First-principles data

Y2IrSi [C2], Au at the Ir position, sublattice concentration 1/7 by mBEEF (remark: doubtful: it includes the strain energy of another functional's geometry) → ΔE_sub -0.1 eV
LiSnBr3, neutral Li vacancy in a sheet, 20-atom cell by r2SCAN (remark: doubtful) → ionization potential 6.0 eV
Bi2Se2Te, P at the Se position (6-fold site) in a sheet, sublattice concentration 1/14 by LDA (remark: doubtful) → total spin moment m_s of the cell 0.001 Bohr magnetons, largest local magnetic moment (spin contribution) 0.000 Bohr magnetons
Sc4Si3 [I-43d], neutral B interstitial, 28-atom cell by rSCAN → DOS near E_F (about ±0.4 eV) 0.428 states/eV per atom
Ba2Ir2BSn2 [C2/m], Ru at the Ir position, sublattice concentration 1/8 by PBEsol → DOS near E_F (about ±0.4 eV) 0.432 states/eV per atom
Ca2Pd2Ge [C2/c] by PBEsol → mean atomic volume 21 A^3/atom
CaAuSb [P63mc], (10-10)-oriented surface, 16.1 Å thin film by r2SCAN → ionization potential 4.1 eV
La2Ni3CuAs4 [P-4m2], Li at the Cu position, sublattice concentration 1/4 by r2SCAN → cell parameter a 4.277 Å, unit-cell edge length c 9.484 Å, avg. dopant–NN distance (4 neighbors) 2.506 Å, relative change in volume per atom 0.269 %
molybdenum dichloride dioxide (MoO2Cl2), N at the O position (site 2 of 2) in a sheet, 25% N doping by r2SCAN → cell parameter a 4.019 Å, lattice parameter b 7.666 Å, thickness t measured between outermost atomic centres 4.507 Å, mean dopant–nearest-neighbour distance 1.741 Å, relative variation of the area per atom 0.353 %
Li2PdBr6 [P-31m], nanosheet, 4-layer-thick film by TASK → ionization potential 7.5 eV
Nb2W2Mo [Fmm2], (110)-oriented surface, 5.2 Å thin film by r2SCAN → avg. NN distance r_NN 2.545 Å, z_max − z_min of the slab's atomic positions 3.721 Å, separation of the closest pair of atoms 2.460 Å
Sn2SSe2Te [Imm2], (110)-oriented surface, 16.3 Å thin film by PBEsol → E_surf 0.3 J/m^2
silver metaborate (AgBO2) [I-42d], P at the O position, sublattice concentration 1/16 by PBEsol → ΔE_sub 3.1 eV
HfNb7C6Si2 [P3m1] by LDA → DOS near E_F (about ±0.4 eV) 0.404 states/eV per atom
UPtAl [P-62m], neutral U antisite on the Pt site (next to 3 Al and 6 U), calculated in a cell of 27 atoms by PBEsol → avg. 1NN radial relaxation around the defect (+ outward, − inward) -0.107 Å, largest displacement magnitude among host-lattice atoms 0.320 Å
NbV5W4 [P4/mmm], (101) surface, 12.0 Å film by N12 (remark: doubtful: it includes the strain energy of another functional's geometry) → E_surf 3.3 J/m^2
In2Al5Sb7 [I-4m2], neutral Sb antisite on the In site, calculated in a cell of 28 atoms by HSE06 → computed widest band gap in the vicinity of the Fermi level 0.502 eV, computed E_LUMO − E_HOMO 0.502 eV
Ti2Ag5 [I4/mmm], (110)-oriented surface, 10.2 Å thin film by WC (remark: doubtful: it includes the strain energy of another functional's geometry) → E_surf 1.6 J/m^2
zinc sulfide (ZnS) [P3m1] by N12-SX → computed widest band gap in the vicinity of the Fermi level 3.493 eV, computed E_LUMO − E_HOMO 3.493 eV [measured: ZnS (β, F-43m): band gap = 3.66 eV]
CaLaCuTe3 [P21/m] by vdW-DF (remark: doubtful: it includes the strain energy of another functional's geometry) → E_f -1.2 eV atom⁻¹
CoAg3Cu2 [C2/m], (110)-oriented surface, 10.3 Å thin film by PBEsol → DOS near E_F (about ±0.2 eV) 0.763 states/eV per atom, spin polarization around the Fermi energy -57.69 %, largest local magnetic moment (spin contribution) 1.719 Bohr magnetons
LiSnS2 [R-3m], (11-20)-oriented surface, 9.4 Å thin film by optPBE-vdW → DOS near E_F (about ±0.2 eV) 0.179 states/eV per atom
In3GaAl2N6 [C2] by HSE06 → separation of the closest pair of atoms 1.883 Å
fluorite-type CoSi2 [Fm-3m], Mo substituting for Co, 1 in 8 by mBEEF → DOS near E_F (about ±0.4 eV) 0.266 states/eV per atom
NaLiB12C2 [Pm] by MN15-L → CBM effective mass 0.30 mₑ
Mg2SeTe [R3m], neutral Se vacancy, 52-atom cell by r2SCAN → computed widest band gap in the vicinity of the Fermi level 1.934 eV, computed E_LUMO − E_HOMO 1.934 eV
LuPtSn [P31m] by HISS → DOS near E_F (about ±0.4 eV) 0.265 states/eV per atom
Ba2Pt2Au2BiAsSb2 [Pm] by r2SCAN → density 10.47 g/cm3, avg. NN distance r_NN 2.810 Å, cell parameter a 4.876 Å, lattice parameter b 4.812 Å, unit-cell edge length c 10.73 Å, conventional unit cell angle β 90.47 degrees
pentaniobium trisilicide (Nb5Si3) [Fmmm], Mn at the Nb position (4-fold site), sublattice concentration 1/20 by PBEsol → DOS near E_F (about ±0.4 eV) 0.456 states/eV per atom, spin polarization around the Fermi energy 4.02 %, total spin moment m_s of the cell 2.214 Bohr magnetons, largest local magnetic moment (spin contribution) 2.148 Bohr magnetons
LaGa3Al [I4mm], (100)-oriented surface, 6.7 Å thin film by HSE06 → electron work function 4.0 eV
AuCu2 [I4/mmm], (110)-oriented surface, 10.8 Å thin film by r2SCAN+SOC → computed bandgap 0.0 eV
La3AuAl3Si2 [P-62m], (10-10)-oriented surface, 12.5 Å thin film by HISS → electron work function 2.4 eV